DFT results

HSE06 gives a substitutional Ge impurity at the Si site (Ge_Si) (5-fold site) in SrNiSi3 in I4mm, no. 107 (1 in 27) (remark: doubtful: it includes the strain energy of another functional's geometry) a substitution energy E_sub of -0.01 eV.

GGA-PBEsol gives a substitutional Ge impurity at the P site (Ge_P) in LiMnPO5 in P-1, no. 2 (1 in 4) a substitution energy E_sub of 3.73 eV.

vdW-DF3-opt2 gives a substitutional Ge impurity at the Ga site (Ge_Ga) (site 2 of 4) in Ga4Al2P3Sb3 in P3m1, no. 156 (1 in 12) (remark: doubtful: it includes the strain energy of another functional's geometry) a substitution energy E_sub of 0.87 eV.

MACE-MPA-0 (machine-learned potential) predicts that a substitutional Cu impurity at the Ir site (Cu_Ir) (site 1 of 2) in NbWIr3Co3 in Amm2, no. 38 (1 in 12) has a substitution energy E_sub of 1.02 eV.

r²SCAN+D3(BJ) predicts that a substitutional Bi impurity at the Hf site (Bi_Hf) (site 3 of 4) in Hf4SnS7Se3 in P3m1, no. 156 (1 in 12) has a substitution energy E_sub of 5.33 eV.

SevenNet-0 (machine-learned potential) predicts that a substitutional S impurity at the N site (S_N) (site 3 of 4) in Hf6ZrN7 in C2/m, no. 12 (1 in 21) has a substitution energy E_sub of 1.91 eV.

SCAN+rVV10 predicts that a substitutional As impurity at the Te site (As_Te) in Bi2O2Te in I4/mmm, no. 139 (1 in 5) (remark: doubtful: it includes the strain energy of another functional's geometry) has a substitution energy E_sub of 1.58 eV.

OFR2 predicts that a substitutional Ta impurity at the Ni site (Ta_Ni) (site 1 of 2) in α-NiMoO4 (1 in 4) (remark: doubtful: it includes the strain energy of another functional's geometry) has a substitution energy E_sub of -3.21 eV.

PET-OMat-S (machine-learned potential) gives a substitutional Sn impurity at the Pb site (Sn_Pb) (site 1 of 4) in Pb7Se2Te5 in P-1, no. 2 (1 in 14) a substitution energy E_sub of 0.24 eV.

HSE06 gives a substitutional Cr impurity at the Mo site (Cr_Mo) (15-fold site) in Mo4Ni3 in Cmmm, no. 65 (1 in 16) (remark: doubtful) a substitution energy E_sub of -1.74 eV.

r²SCAN predicts that a substitutional Hg impurity at the Cu site (Hg_Cu) in BaCu2O2 in I41/amd, no. 141 (1 in 12) has a substitution energy E_sub of 1.30 eV.

GGA-PBEsol predicts that In substituting for Ge in La2NiGeO6 in C2/m (1 in 4) (remark: not the ground state) has a substitution energy E_sub of 1.85 eV.

AM05 predicts that a substitutional Si impurity at the Ge site (Si_Ge) in Mn3SnGe2 in P6/mmm, no. 191 (1 in 12) (remark: doubtful: it includes the strain energy of another functional's geometry) has a substitution energy E_sub of -0.37 eV.

LDA predicts that a substitutional Hf impurity at the Zr site (Hf_Zr) in ZrNiAl in P-62m, no. 189 (1 in 9) (remark: doubtful: it includes the strain energy of another functional's geometry) has a substitution energy E_sub of 0.01 eV.

LDA gives Pb substituting for Al in ZrCo2Al in Fm-3m (1 in 8) (remark: doubtful: it includes the strain energy of another functional's geometry) a substitution energy E_sub of 1.96 eV.

rVV10 predicts that a substitutional Se impurity at the Sn site (Se_Sn) (6-fold site) in Sn3O4 in P21/c, no. 14 (1 in 12) has a substitution energy E_sub of 4.23 eV.

r²SCAN predicts that a substitutional Ag impurity at the Pt site (Ag_Pt) in IrCo2Pt in P4/nmm, no. 129 (1 in 8) has a substitution energy E_sub of 1.01 eV.

HSE06 gives a substitutional Sb impurity at the As site (Sb_As) in MgPt5As in P4/mmm, no. 123 (1 in 4) (remark: doubtful: it includes the strain energy of another functional's geometry) a substitution energy E_sub of 0.33 eV.

WC gives a substitutional Sn impurity at the Zn site (Sn_Zn) in SrAu3Zn2 in P6/mmm, no. 191 (1 in 12) (remark: doubtful: it includes the strain energy of another functional's geometry) a substitution energy E_sub of 0.24 eV.

GGA-PBEsol predicts that a substitutional P impurity at the Se site (P_Se) (site 1 of 2) in ordered Hg0.5Zn0.5Se0.25Te0.75 in Pm, no. 6 (1 in 4) has a substitution energy E_sub of 0.96 eV.

r²SCAN gives Cu substituting for Pd in Ti6PdAu in Pm-3 (1 in 4) a substitution energy E_sub of 1.17 eV.

MACE-MPA-0 (machine-learned potential) predicts that a substitutional Rh impurity at the Fe site (Rh_Fe) in L12 Ni3Fe in Pm-3m, no. 221 (1 in 8) has a substitution energy E_sub of 0.66 eV.

LDA predicts that a substitutional O impurity at the N site (O_N) in filled beta-Mn-type Mo3Ni2N (1 in 4) (remark: doubtful: it includes the strain energy of another functional's geometry) has a substitution energy E_sub of -0.54 eV.

GGA-PBEsol predicts that a substitutional Ir impurity at the Pt site (Ir_Pt) in Fe2Pt in Fd-3m, no. 227 (1 in 8) has a substitution energy E_sub of 0.43 eV.